Formula; Symmetry; System; Method; Surface energy σ [J/m²]
LiAuC2(11-20) surface; P-6m2, No. 187; film thickness 9.4 Å; DFT-HSE06; 0.2